First-principles data

* fcc Zr: MEAM (force field) ΔE vs. BCC 35.71 meV atom⁻¹